## FeNi2Rh (P4/mmm)
DFT (r2SCAN) results
remark: metallic, and in good metals electrons carry most of the heat
Pugh's ratio B/G: 2.11
vl: 6.07 km/s
transverse sound velocity: 3.27 km/s
mean sound velocity vm: 3.65 km/s
Debye temperature: 476 K
glass limit of κ_lat: 1.3 W/(m·K)